Computed values

Compound  Symmetry  Functional  Result
Hf6Zr3O (hafnium zirconium oxide)  Cmc2_1, #36  r2SCAN  states at Fermi level with spin-orbit coupling 0.52 per eV per atom; cohesive energy with spin-orbit coupling 6.17 eV/atom
Ca6Si2O  P2_1/c, #14  r2SCAN  shear modulus 30.8 GPa; Young's modulus 72.0 GPa; Poisson ratio 0.17; density 2.32 g/cm³; hydrostatic bulk modulus 34.3 GPa; universal anisotropy index 0.45
Y6Ge2TeSe3  C2/m  r2SCAN+rVV10  plasma frequency 3.56 eV; rms Fermi velocity 6.67 ×10⁵ m/s; resistivity times mean free path 26.7 ×10⁻¹⁶ Ω m²; lowest plasma frequency 3.05 eV; highest plasma frequency 3.88 eV; resistivity times mean free path along best axis 22.2 ×10⁻¹⁶ Ω m²
V4(P4O13)(PO4)(P2O7)  P-1  r2SCAN+U shifted to the HSE06 gap  refractive index at long wavelengths 1.85; electronic permittivity 3.42; refractive index at 589 nm 1.36; birefringence at long wavelengths 0.226; birefringence at 589 nm 0.514; onset of direct absorption at 1 per μm 1.52 eV